DFT results

formula; symmetry; case; method; result
PtCs2Cl2Br2; Pmm2, #25; (001) biaxial strain, ε = -1%; r2SCAN; "lowest q = 0 optical phonon frequency ν_opt (minus sign if imaginary) 51.33 cm⁻¹; average electronic part of the relative permittivity 2.678; mean long-wavelength refractive index 1.636"
AsTe3; Pmmm, #47; same cell size and shape as SbTe3; PET-MAD-S 1.6 (machine-learned potential); lowest q = 0 optical phonon frequency ν_opt (minus sign if imaginary) -89.33 cm⁻¹
SnPt2Co; P4/mmm, #123; same cell size and shape as RhPt2Sn; r2SCAN; lowest q = 0 optical phonon frequency ν_opt (minus sign if imaginary) 17.47 cm⁻¹
ZrLa2MgO6; C2/m, #12; -; r2SCAN; "lowest q = 0 optical phonon frequency ν_opt (minus sign if imaginary) 81.33 cm⁻¹; average electronic part of the relative permittivity 4.433; mean long-wavelength refractive index 2.106"